Task: estimate the r²SCAN result for a (100)-oriented Mn5Co6Ga surface (Cmmm, No. 65) (terminated by Mn5Co6Ga over Mn5Co6Ga).
Answer: surface energy 2.30 J/m²

Q: What does r2SCAN+U give for a (110) slab of MnTiF6 (manganese hexafluorotitanate) (Fm-3m, No. 225) (terminated by 2 F over MnTiF2)?
A: The surface energy is 0.57 J/m².

Q: What does r²SCAN give for a (100)-oriented RbGaCr2O8 surface (C2/m, No. 12) (terminated by O over O)?
A: The surface energy is 0.36 J/m².

Task: estimate the r²SCAN result for a (01-12)-oriented MgZr4C3 surface (R-3m, No. 166) (terminated by Zr over C, Zr and MgC).
Answer: surface energy 2.06 J/m²

Task: estimate the r²SCAN result for the (0001) surface of HfZr3N4 (R-3m) (ending in half a plane of Hf over N).
Answer: surface energy 2.99 J/m²

Task: estimate the r²SCAN result for a (31-2)-oriented Sc2Zr3C4 surface (C2/m, No. 12) (terminated by Sc over Zr3C4).
Answer: surface energy 1.53 J/m²

Task: estimate the r2SCAN+U result for a (100)-oriented Ba2VO(PO4)2 surface (C2/c, No. 15) (terminated by O over O and Ba).
Answer: surface energy 0.41 J/m²

Q: What does r²SCAN give for a (010)-oriented PrNiGe2 surface (Cmcm, No. 63) (terminated by Ge over Pr)?
A: The surface energy is 1.42 J/m².

Q: What does r2SCAN+rVV10 give for the (103) surface of Eu4As2O (I4/mmm) (ending in half a plane of Eu over As)?
A: The surface energy is 0.87 J/m².

Task: estimate the r²SCAN result for a (001)-oriented InGa2AlO6 surface (C2/c, No. 15) (terminated by O over 2 O).
Answer: surface energy 1.51 J/m²

Q: What does r2SCAN+U give for a (110)-oriented MnAlF5 surface (Cmcm, No. 63) (terminated by 2 F over Al)?
A: The surface energy is 0.58 J/m².

Task: estimate the r²SCAN result for the (110) surface of ScPd2Zn2 (C2/m) (ending in half a plane of Sc over Zn).
Answer: surface energy 1.55 J/m²